Computed values

initially clean MgO(100) with 5.7 nm⁻² of O replaced, each by 2 F (1.41 nm² cell) was studied in r2SCAN+rVV10 (remark: a rebuilt layer, which a real surface needn't reach), where its Q_Bader (mean, before modification) of surface Mg that ends up bonded to 1 added F equals 1.74 e, its mean net atomic charge (Bader) after modification, surface Mg with 1 added F neighbors equals 1.75 e, its average backbond length to O before the modification for surface Mg bound to 1 of the added F (intact backbonds only) equals 2.100 Å and its mean d(Mg–O) of intact back bonds, post-modification, surface Mg with 1 added F equals 2.101 Å.
Within HSE06, Mg on Si's site next to N on O's site in alpha-quartz SiO2 (P3221) (charge -1, spin 1, about C1 symmetry, nucleus: O with 2 Si at 1.60 to 1.61 Å, 2.7 Å from the atom with the most spin) is found to have a smallest-magnitude principal value of the ¹⁷O hyperfine tensor of -3.72 MHz, a ¹⁷O principal hyperfine coupling constant (middle by magnitude) of -4.42 MHz, a ¹⁷O HFC principal value Aii (greatest in magnitude) of -9.49 MHz and an A_iso^core(¹⁷O) of 1.45 MHz.
Within ωB97M-V//ωB97X-D3(BJ), the gas-phase dissociative ionization e⁻ + W(CO)5(NCMe) → W(CO)5⁺ + MeCN + 2 e⁻ (NCMe: acetonitrile) (remark: not checked against measurements; far from the other functionals) is found to have an Eth (thermochemical, 0 K) of 9.36 eV.
the gas-phase dissociative electron attachment e⁻ + TiCpH → TiCp + H⁻ was studied in CCSD(T)//ωB97X-D3(BJ) (remark: not checked against measurements; a ground state's spin is unsure), where its Eth (thermochemical, 0 K) equals 2.48 eV.
Within PBE0-D3(BJ), the gas-phase reaction HfCl4 + HF → HfFCl3 + HCl is found to have a reaction enthalpy change, ΔH_rxn (298 K) of -17.3 kJ mol⁻¹ and an entropy of reaction, ΔS_rxn (T = 298 K, P = 1 bar) of 15 J/(mol K).
Within r2SCAN+rVV10, a 5-layer stack of WS2 in AbA CaC AbA CaC AcA stacking (sites lettered from the bottom, anions in capitals) (remark: not checked against measurements) is found to have a CB edge position (0.53 of the way from the zone centre to K) vs. top vacuum level of -4.048 eV, a layer-resolved CBM weight (layer 1, numbered bottom to top) of 5 %, a layer-resolved CBM weight (layer 2, numbered bottom to top) of 20 %, a layer-resolved CBM weight (layer 3, numbered bottom to top) of 24 %, a layer-resolved CBM weight (layer 4, numbered bottom to top) of 34 % and a layer-resolved CBM weight (layer 5, numbered bottom to top) of 17 %.
Within r2SCAN+rVV10//rev-vdW-DF2, Mo(C6H6)2* → Mo(C6H6)* + C6H6* on Mo(110) with 1.1 C6H6/nm² preadsorbed (1.75 nm² cell) (remark: the same calculation in rev-vdW-DF2 missed its lab check on clean surfaces' barriers; the barrier may be too high, as the path starts above the reactants' lowest state; a lower path, on which other bonds change too, may exist; the path may rise further; only an estimate, as no saddle converged) is found to have an Ea from the adsorbed reactant of 1.52 eV.
Within transition-state theory on r2SCAN+rVV10, the reaction Si-H + NH3 → Si-NH2 + H2 of one molecule with one Si-H bond in amorphous SiCN:H dielectric whose H atomic fraction is 21% (represented by Si46N32C26H28) (at one 1.48 Å bond picked as typical, with the attacked Si bonded to 1 H, 1 N and 2 C, and the leaving H to 1 Si) (remark: not checked against measurements; the glass is a bond-switching model; this glass's gap and easiest reactions may be those of defects; no tunnelling or back reaction) is found to have a log10(k/s⁻¹) at 400 °C, with the molecule already next to the bond of -4.9, a common logarithm of the rate per bond in s⁻¹ at sorption equilibrium with 1 bar of gas at 400 °C of -8.9, a log10(k/s⁻¹) at 900 °C, with the molecule already next to the bond of 2.1 and a common logarithm of the rate per bond in s⁻¹ at sorption equilibrium with 1 bar of gas at 900 °C of -2.7.
the reaction acac* → CH3C(O)CHC(CH2)O* + H* on Ni/Si-terminated NiSi(010) (axes b < a < c) (acac: acetylacetonate) was studied in harmonic transition-state theory on rev-vdW-DF2 (remark: this method missed its lab check on barriers), where its log10(k1/s⁻¹), forward step, T = 200 °C equals 2.6, its log10(k1/s⁻¹), forward step, T = 300 °C equals 4.3, its log10(k1/s⁻¹), forward step, T = 400 °C equals 5.6 and its log10 of the reverse rate constant in s⁻¹ at 300 °C, per site at unit coverages equals 3.8.
the gas-phase reaction ZrF4 → ZrF3 + F was studied in a collision-limit estimate on r2SCAN-D4//PBE0-D3(BJ) (remark: not checked against measurements), where its log10 of an upper bound on the high-pressure rate constant in s⁻¹ at 200 °C equals -54.2, its log10 of an upper bound on the high-pressure rate constant in s⁻¹ at 300 °C equals -41.7 and its log10 of an upper bound on the high-pressure rate constant in s⁻¹ at 400 °C equals -32.9.
The reaction SiMe2(NMe2)2 → SiMe2(NMe2)* + NMe2* (SiMe2(NMe2)2 = bis(dimethylamino)dimethylsilane) on amorphous HfO2 with 6.7 OH per nm² (1.19 nm² cell, gas at 10 Pa) was studied in transition-state theory on HSE06-D3(BJ)//r2SCAN+rVV10 (remark: r2SCAN+rVV10 missed its lab check on sticking probabilities; one patch of a glass that a learned potential made; other bonds change too; the product can fall back, so it assumes a further step that takes 1 s; with estimated vibrations), where its log10(r_net / s⁻¹) per site at 150 °C, competing reactions neglected equals -7.4, its log10(r_net / s⁻¹) per site at 250 °C, competing reactions neglected equals -9.2, its log10(r_net / s⁻¹) per site at 350 °C, competing reactions neglected equals -10.6 and its log10(r_net / s⁻¹) per site at 450 °C, competing reactions neglected equals -11.6.
Within HSE06 on r2SCAN geometries, a Ga atom (bonded to 4 O at 1.82 to 1.88 Å) (the lower in coupling of 2 such) in a-InGaZnO4 at a low density of 5.24 g/cm³ (defect-free, quenched sample 5) (remark: such values missed their lab check; a learned potential made the glass) is found to have a ⁷¹Ga quadrupolar coupling constant C_Q of 12.7 MHz.
substitutional Cl at the Co site 4.3 Å below the Co/Si-terminated CoSi(100) surface was studied in RPBE on rescaled rev-vdW-DF2 geometries (remark: the same calculation in rev-vdW-DF2 missed its lab check on pure metals; the clean slab may be magnetic; metastable, as a structure with a displaced host atom lies lower), where its substitutional defect formation energy E_f (Cl source: gaseous HCl − ½ H2, Co sink: ferromagnetic solid Co) equals 6.95 eV.
solid Hf(C11H19NSi)Cl2 (C11H19NSi has SMILES CC(C)(C)[N-][Si](C)(C)c1ccc[cH-]1) (molecular crystal, space group P-1, 2 formula units per primitive cell, hypothetical packing copied from the Ti analogue, an ordered model of a disordered crystal) was studied in r2SCAN+rVV10//rev-vdW-DF2 (remark: the same calculation in rev-vdW-DF2 missed its lab check on differences between like compounds), where its static sublimation energy without vibrational contributions equals 104.8 kJ mol⁻¹ and its ΔH_sub(298 K) estimated as ΔE_static − 2RT equals 99.8 kJ mol⁻¹.
Within r²SCAN, an In atom (bonded to 6 O; 3.78 Å from the defect) at interstitial H (charge -1; as H on metal; nearest metals In at 2.0 Å, In at 2.0 Å, Zn at 2.8 Å, In at 2.9 Å and In at 3.8 Å) in indium zinc oxide (amorphous, 1 In per 1 Zn) (remark: not checked against measurements; a learned potential made the glass; usually not the lowest form at this charge; without the cell's charged background, about 0.2 eV higher per unit of positive charge; with the core hole its sign may differ) is found to have an In 1s XPS binding energy shift (initial-state approximation) referenced to the mean of all In sites in the defect-free film of -0.21 eV and an initial-state In 1s core-level binding energy shift relative to the same atom in the defect-free structure of 0.00 eV.
Within harmonic transition-state theory on RPBE//rev-vdW-DF2, the reaction CH3NHCH* → CH3NHC* + H* on Cu(111) is found to have a log10(k1/s⁻¹), forward step, T = 200 °C of 4.5, a log10(k1/s⁻¹), forward step, T = 300 °C of 6.0, a log10(k1/s⁻¹), forward step, T = 400 °C of 7.0 and a log10 of the reverse rate constant in s⁻¹ at 300 °C, per site at unit coverages of 7.1.
Within transition-state theory on r2SCAN+rVV10, MoCl5 adsorbed on a full inhibitor layer of CF3C2H4SH (bound by CF3C2H4SH + NH2* → C3H4SF3* + NH3; 3.4 per nm²), less one molecule per cell, on a-Si3N4 slab terminated by NH2 (4.3 nm⁻²) and NH (4.3 nm⁻²) (1.16 nm² cell) (remark: not checked against measurements; one patch of a glass that a learned potential made; the reference layer relaxed to a lower form; the slab has a lower form; with estimated vibrations) is found to have an activation energy for molecular desorption from the Arrhenius equation at 400 °C of 1.01 eV, a lg(A/s⁻¹) for desorption of the undissociated molecule, T = 400 °C of 18.3, a log10 of the molecular desorption rate constant in s⁻¹ at 250 °C of 8.5, a log10 of the molecular desorption rate constant in s⁻¹ at 400 °C of 10.7 and a log10 of the molecular desorption rate constant in s⁻¹ at 550 °C of 12.1.
GaN (P63mc) with Ge on 6.25% of the N sites (2.7×10²¹ cm⁻³) (periodic array of neutral dopants, at the undoped r2SCAN lattice, no spin-orbit coupling) was studied in HSE06 on r2SCAN geometries (remark: not checked against measurements), where its shift of the conduction band minimum on doping, referenced to the host atomic cores equals 0.045 eV, its conduction-band-edge spectral weight after doping equals 82 %, its Ge contribution to the conduction band minimum equals 1.0 % and its CBM spin splitting (minority − majority) equals 0.024 eV.
A surface Al atom (bonded to 8 Ru and 6 Al; 2.1 Å below the surface's top heavy atom; one of 8 alike) of clean RuAl(110) surface was studied in r2SCAN ΔSCF on r2SCAN+rVV10 geometries (remark: its lab check passed, but had no case like this), where its Al 2p3/2 chemical shift referenced to the substrate's own Al 2p3/2 line equals 0.06 eV, its initial-state component of the Al 2p3/2 binding energy shift with respect to the substrate line equals 0.04 eV and its final-state component of the Al 2p3/2 CLS (referenced to the substrate line) equals 0.02 eV.
the gas-phase reaction HfMe → Hf + Me was studied in ωB97M(2)//PBE0-D3(BJ) (remark: not checked against measurements; spin-orbit coupling is treated only roughly), where its bond dissociation energy at 298 K (as an enthalpy) equals 269.5 kJ mol⁻¹.
Within r²SCAN, interstitial C at the coincidence interface of tetragonal MoSi2(110) with TiN(001) (one solute atom per 1.06 nm², matched at 6:12 surface cells, rotated by 1.7°, TiN strained by 2.7% and -3.8%) (remark: not checked against measurements; an idealized interface, with no sites tried inside the TiN) is found to have an E_seg,FS (interstitial site in bulk MoSi2, solute on the TiN fracture surface, negative if favourable) of -2.23 eV.
Within LC-ωPBE-D3(BJ)/SMD//B3LYP-D4 with no outer waters, the aqueous conversion of [Ru(C6H5O7)(H2O)3] (octahedral, doublet, ligand bound by 1 alcohol O and 2 carboxyl O, protonated at carboxyl O) to [Ru(C6H6O7)(OH)(H2O)3] (octahedral, doublet, ligand bound by 1 alcohol O and 1 carboxyl O, protonated at carboxyl O ×2) (balanced by liquid water; ligand, in any protonation state: citrate) (remark: not checked against measurements) is found to have a standard Gibbs energy change (ΔG°, 25 °C) of 30.1 kJ mol⁻¹.
Within r2SCAN+rVV10//rev-vdW-DF2, an adlayer of atomic Si on Si-terminated hexagonal MoSi2(10-11) (1.07 nm² cell) (remark: not checked against measurements; at best metastable in rev-vdW-DF2) is found to have a ΔEf per adsorbate at 16.9 nm^-2 vs. SiH4(g) and H2(g), mean of 0.04 eV.
Within rev-vdW-DF2, CH3CH2CH2(ads) → CH3CH2CH(ads) + H(ads) on the Pt(111) surface (remark: this method missed its lab check) is found to have an Ea from the adsorbed reactant of 0.66 eV.